| compound | symmetry | system | theory | lowest zone-center optical phonon frequency (negative if imaginary) [cm⁻¹] |
|---|---|---|---|---|
| AgCaPd2Zn2 | P-3m1 | - | HSE03 | 66.78 |
| AlCa2O6Ta | Fm-3m | using the Sr2AlTaO6 cell parameters | GAM | -174.9 |